Calculated properties

Crystal & System & Theory & Remark & Binding energy (positive if bound) relative to 2 separate atoms of interstitial H 4.7 Å into the monoclinic HfO2 (Fermi level at the VBM of monoclinic HfO2) [eV] \\
\hline
oxygen vacancy with 2 incorporated hydrogen atoms near the interface of monoclinic HfO$_2$(001) on amorphous SiO$_2$ & 5.9 Å from interface 1, on the monoclinic HfO$_2$ side & DFT (r2SCAN) & one site in one model; the passivant doesn't stay bonded at the defect; not checked against measurements & -0.30 \\